DFT results

compound; symmetry; case; functional; remark; result
GaVO4; Cmcm; -; r²SCAN+U+rVV10; -; "shear modulus μ 64 GPa; elastic modulus 163 GPa"
Ni8GaAl; R-3m; -; r²SCAN; -; energy gain of the FM state over the most stable alternative spin configuration 5 meV per magnetic atom
Rb5Gd2Sc3O10; Cmcm; (011) surface; r²SCAN+rVV10; -; E_surf 0.9 J/m^2
Sc2HfTiIr4; I4/mmm; -; r²SCAN; -; magnetization M 0.0 Bohr magnetons per atom
Ba2TiGeO6; Pm-3m; (211) surface; r²SCAN+rVV10; -; E_surf 1.4 J/m^2
Cs2SrF4; I4/mmm; -; TDDFT on the F centre (PBE0, in an embedded cluster); -; "TDDFT ⟨E_abs⟩ of the F center 2.56 eV; photon energy hν of the lowest F-centre band component (TDDFT) 2.31 eV; F-centre absorption band splitting by time-dependent density functional theory 0.77 eV"
MgCd2MnTe4; I-4; (100) surface; r²SCAN; -; E_surf 0.6 J/m^2
In4AlN5; P21; neutral N vacancy, N-rich; r²SCAN; -; defect formation enthalpy ΔHf 0.9 eV
CsCu3Co4Ge2O12; P321; -; r²SCAN+U; -; volume per atom 12 Å³ per atom
MgMo2O7; Pa-3; -; r²SCAN; -; B0 30 GPa
LiMgHf3N4; R3m; -; r²SCAN; -; "shear modulus μ 132 GPa; elastic modulus 325 GPa"
Sc4GeSe2; Cmcm; -; r²SCAN; the magnetic order is undecided; "maximum on-site magnetic moment 0.09 μB; saturation magnetic polarisation Js 0.04 T; spin polarization ratio at the Fermi energy (absolute value) 10 %; energy gain of the FM state over the most stable alternative spin configuration 1 meV per magnetic atom"
Tl2Cr3O12; Pbcn; -; r²SCAN+U; -; B0 38 GPa
CsZn4Al5Te12; P1; -; r²SCAN+rVV10; -; "D_calc 4.94 g/cm³; energy relative to competing phases -11 meV/atom; atomization energy per atom 3.20 eV per atom"
Mo2N3; P6322; -; r²SCAN; -; volume per atom 11 Å³ per atom
BaBi7V8O32; P1; -; HSE; -; theoretical VBM–CBM gap 1.4 eV